Within r2SCAN+D3(BJ), As4Se3Te3 (Cm) (-3% biaxial strain in the (100) plane) (remark: without LO-TO splitting) is found to have a highest zone-center phonon of 246 cm⁻¹.

SnNiCuSc (F-43m) was studied in HSE06 (remark: without LO-TO splitting), where its highest zone-center phonon equals 240 cm⁻¹.